Computed values

yttrium gallium telluride (Y6GaTe5) in C2/m, #12, (010) facet, film thickness 6.4 Å by r²SCAN+D3(BJ)-ATM -> specific surface energy 0.84 J/m²
scandium copper silicide (Sc3Cu4Si2) in P-62m, #189, (10-10) facet, film thickness 16.4 Å by vdW-DF2 (remark: doubtful: it includes the strain energy of another functional's geometry) -> specific surface energy 1.39 J/m²
Cd2SeTe(100) surface in P4/nmm, #129, film thickness 8.3 Å by LDA (remark: doubtful: it includes the strain energy of another functional's geometry) -> specific surface energy 0.23 J/m²
Cd6SSe4Te(100) surface in C2, #5, film thickness 12.9 Å by PET-MAD-S 1.6 (machine-learned potential) -> specific surface energy 0.36 J/m²
Ga-Al compound Ga2Al in P4/mmm, #123, (001) facet, film thickness 18.4 Å by r2SCAN -> specific surface energy 0.56 J/m²
Ga5PAs3Sb(010) surface in Imm2, #44, film thickness 8.1 Å by SevenNet-0 (machine-learned potential) -> specific surface energy 0.50 J/m²
strontium magnesium germanide (SrMgGe) in Pnma, #62, (100) facet, film thickness 11.6 Å by HSE06 (remark: doubtful: it includes the strain energy of another functional's geometry) -> specific surface energy 1.11 J/m²
strontium iridium arsenide (SrIr2As2) in I4/mmm, #139, (100) facet, film thickness 8.1 Å by LDA (remark: doubtful: it includes the strain energy of another functional's geometry) -> specific surface energy 1.31 J/m²
Ti-Co compound TiCo in Pnma, #62, (010) facet, film thickness 10.2 Å by r2SCAN -> specific surface energy 2.48 J/m²
Ir(311) surface, film thickness 10.4 Å by HSE03 (remark: doubtful: it includes the strain energy of another functional's geometry) -> specific surface energy 3.23 J/m²
Sc-Pt-Al compound ScPt3Al2 in P63/mmc, #194, (10-10) facet, film thickness 11.1 Å by r2SCAN -> specific surface energy 2.02 J/m²
Ta-Ru-Au compound TaRuAu in I4mm, #107, (110) facet, film thickness 9.3 Å by PET-OMAD-S (machine-learned potential) -> specific surface energy 1.94 J/m²